Simulation summary

We ran HSE06+D3(BJ) on In2Se5S in No. 1 (uniaxial [001] strain of +2%, laterally clamped) and found that its computed band-gap energy is 1.4 eV. We ran HISS on Mg2BiSbO6 in No. 148 and found that its computed band-gap energy is 4.5 eV.